Computed values

Rh-Sn compound RhSn2 [I4/mcm], point defect Zr_Rh, 1 in 8 by DFT (PBEsol) → electronic DOS in a window of about ±0.4 eV centered on the Fermi energy 0.429 states/eV per atom
In5SbP2S3 [Pmm2] by HSE06 hybrid DFT → enthalpy of formation -0.41 eV per atom
TiMoSeTe3 [P3m1], neutral point defect Va_Ti (site 2 of 2), 36-atom cell, from the pure elements by rev-vdW-DF2 → defect formation energy 2.89 eV
Ti4IrCu [P4/mmm] by r²SCAN+SOC → electronic DOS in a window of about ±0.2 eV centered on the Fermi energy 0.505 states/eV per atom
Pb2ZrTiO6 [R3m], Au substituting for Pb (site 2 of 2), 1 in 8 by DFT (PBEsol) → total spin magnetic moment of the cell 1 Bohr magnetons, maximum local spin moment 0.321 Bohr magnetons
strontium rhodium nickel antimonide Sr2Rh4NiSb3 [P-4m2], neutral point defect Sr_Rh (site 3 of 3), 30-atom cell, from the pure elements by PET-OMat-S (machine-learned potential) → defect formation energy 1.80 eV
Li3NbO4 (trilithium niobate) [Pmn2_1] by r2SCAN meta-GGA (remark: doubtful) → orientationally averaged effective hole mass (harmonic average) 3.385 m0
SrAg2GeS4 [I222] by HSE06 hybrid DFT → cell length a 6.805 angstrom, lattice parameter b 6.975 angstrom, cell parameter along the c axis 7.706 angstrom, calculated density 4.579 g/cm³, mean distance to the closest neighbouring atom 2.408 angstrom, minimum atomic pair distance r_min 2.217 angstrom; vs experiment: SrAg2GeS4 (tetragonal, I-42m): density = 4.688 g/cm³ (calculated from X-ray cell)
zirconium titanium nitride Zr3TiN4 [C2/m], point defect O_N (next to 2 Ti and 4 Zr), 12.5% O by HSE12s → electronic DOS in a window of about ±0.4 eV centered on the Fermi energy 0.288 states/eV per atom
strontium chromium fluoride SrCrF5 [C2/c], neutral point defect Va_F (site 1 of 3), 28-atom cell by r²SCANh → theoretical E_LUMO − E_HOMO 1.445 eV, total spin magnetic moment of the cell 13 Bohr magnetons, maximum local spin moment 2.789 Bohr magnetons
Ta-Nb-Zn compound TaNb3Zn4 [I4mm] by r²SCAN+D3(BJ)+SOC → enthalpy of formation 0.13 eV per atom
Sr3Ca3As4P2 [P-62m], neutral point defect Ca_Sr, 36-atom cell by HSE06 hybrid DFT → theoretical largest energy gap near the Fermi level 0.708 eV, theoretical E_LUMO − E_HOMO 0.708 eV
magnesium gallium tin nitride MgGa2SnN4 [Pm], point defect As_N (next to 3 Ga and 1 Mg), 1 in 16 by r²SCANh → theoretical largest energy gap near the Fermi level 1.595 eV, theoretical E_LUMO − E_HOMO 1.595 eV
Zr2PtSi2Ge [Pmn2_1], (100)-oriented surface, 4.0 Å film by PET-OMat-S (machine-learned potential) → γ_surf 1.39 J/m²
Cu5Ge [C2/m], (100) surface, 7.6 Å film by r²SCAN+SOC (remark: doubtful: it includes the strain energy of another functional's geometry) → γ_surf 1.49 J/m²
Ir4Bi3SbSe4 [R3] by PET-MAD-S 1.6 (machine-learned potential) → polycrystalline shear wave velocity 2.475 km s⁻¹, θD from the mean sound velocity 296.0 K
Ca2GeAs2 [Cmc2_1] by DFT (PBEsol) → volume 23.7 Å3/atom
Ca2Pt2In3Ga [Cm] by WC → electronic DOS in a window of about ±0.4 eV centered on the Fermi energy 0.410 states/eV per atom
MnPt7Ge2Bi2 [I4/mmm], neutral point defect N_i, 24-atom cell, from the pure elements by DFT (PBEsol) → defect formation energy 1.64 eV
nickel cobalt germanide NiCo2Ge2 [P-6m2], (11-20)-oriented surface, 3.9 Å film by r2SCAN meta-GGA (remark: not the ground state) → γ_surf 1.30 J/m²
Ti-Ta-Nb-Ru compound Ti3Ta2Nb2Ru7 [Pm], neutral point defect Va_Ru (site 2 of 7), 28-atom cell by DFT (PBEsol) → electronic DOS in a window of about ±0.4 eV centered on the Fermi energy 0.632 states/eV per atom
4Hb-tantalum(IV) selenide [P6_3/mmc], point defect Ni_Ta (site 2 of 2), 1 in 12 by rVV10 → electronic DOS in a window of about ±0.4 eV centered on the Fermi energy 0.591 states/eV per atom, near-EF spin polarization 1.94 %, maximum local spin moment 0.817 Bohr magnetons
Sc3Ru2Ir [P4/mmm], neutral Ir-on-Sc antisite (next to 8 Ru), 24-atom cell, from the pure elements by TM (remark: doubtful: it includes the strain energy of another functional's geometry) → defect formation energy 1.05 eV
Ir-Co compound Ir2Co5 [R-3m], point defect Rh_Co (site 2 of 3), 20% Rh by PBEsol+DMFT → largest screened d-shell local moment in the paramagnetic phase 0.697 Bohr magnetons, largest instantaneous d-shell magnetic moment 1.624 Bohr magnetons
V-Mo compound V5Mo3 [P4/mmm], point defect W_Mo (site 2 of 2), 1 in 12 by DFT (PBEsol) → substitution energy 0.11 eV
Li-Nb-Rh-In compound LiNbRhIn [F-43m] by SevenNet-l3i5 (machine-learned potential) → volume 16.4 Å3/atom
InAlBP3 [Imm2], (010)-oriented surface, 9.2 Å film by DFT (PBEsol) → γ_surf 0.77 J/m²
Ru3CoNi2Al6 [Amm2] by r2SCAN meta-GGA (remark: doubtful) → electronic DOS in a window of about ±0.4 eV centered on the Fermi energy 0.401 states/eV per atom
cesium sodium manganese hydride Cs2NaMnH6 [P-3m1], neutral point defect Va_Na, 60-atom cell by DFT (PBEsol) → theoretical largest energy gap near the Fermi level 1.000 eV, theoretical E_LUMO − E_HOMO 0.000 eV
Sr2Pd4PSb3 [P-4m2], point defect Bi_Sb (4-fold site), 1 in 12 by OFR2 (remark: doubtful: it includes the strain energy of another functional's geometry) → substitution energy 0.59 eV
HfZr5N5 [C2/m] by r2SCAN meta-GGA → enthalpy of formation -1.79 eV per atom
Mg-Ag-Cu compound Mg3AgCu2 [P4/mmm], (110)-oriented surface, 8.8 Å film by TASK (remark: doubtful) → electronic DOS in a window of about ±0.2 eV centered on the Fermi energy 0.348 states/eV per atom